C₂₆H₁₀F₄S₄ (space group P2₁/c) (under 0.5 GPa pressure) was studied in rVV10, where its lowest Γ-point phonon frequency excluding acoustic modes (imaginary reported as negative) equals 22.71 1/cm.